r2SCAN+rVV10 gives initially bare a-InGaZnO4 with 7.7 HCl adsorbed per nm² (lateral cell area of 1.16 nm²) (remark: a rebuilt layer, which a real surface needn't reach; one patch of a glass that a learned potential made) a pre-modification mean Bader charge, lifted surface Zn bonded to 3 added Cl of 1.28 e and an average Bader atomic charge after the modification, for lifted surface Zn bonded to 3 of the added Cl of 1.23 e.